[r2SCAN] LiGe3SbTe5 [R3m], (10-17) surface (remark: perhaps lowered by a distortion): surface energy γ = 0.24 J m⁻²
[r2SCAN] (0 1 1) PtSr2As2 surface [Immm, No. 71]: surface energy γ = 0.56 J m⁻²
[r2SCAN] (0001) Na2K surface [P63/mmc, No. 194]: surface energy γ = 0.19 J m⁻²
[r²SCAN+U+rVV10] CaMnO3 [Pnma], (001) surface: surface energy γ = 1.64 J m⁻²
[r²SCAN+rVV10] SrSiN2 [P21/c], (100) surface: surface energy γ = 0.84 J m⁻²
[r2SCAN] (10-11) Fe17Tm2C3 surface [R-3m, No. 166]: surface energy γ = 2.39 J m⁻²
[r2SCAN] (1 1 0) AlZnON surface [Pmc21, No. 26]: surface energy γ = 1.80 J m⁻²
[r2SCAN] (1 0 1) Tl2SeBr6 surface [I4/m, No. 87]: surface energy γ = 0.07 J m⁻²
[r2SCAN] Li3ZnAl2 [I41/amd], (103) surface: surface energy γ = 0.89 J m⁻²
[r2SCAN] (0 0 1) GaNa5Ge2 surface [P21/m, No. 11]: surface energy γ = 0.31 J m⁻²
[r2SCAN] Mn4Al11 [P-1], (010) surface: surface energy γ = 1.36 J m⁻²
[r2SCAN] (1 1 0) MgCaLiSiN3 surface [C2/m, No. 12]: surface energy γ = 1.41 J m⁻²
[r2SCAN] (2 0 1) orthorhombic iron disilicide surface, ISPIN = 1: surface energy γ = 2.34 J m⁻²
[r2SCAN] (1 0 0) PZO surface [Amm2, No. 38]: surface energy γ = 0.93 J m⁻²
[r²SCAN+U] (0001) Cr3FeMn2O8 surface [R-3m, No. 166] (remark: may be polar): surface energy γ = 1.86 J m⁻²
[r²SCAN+rVV10] Cs3In2Sb2 [Immm], (017) surface: surface energy γ = 0.31 J m⁻²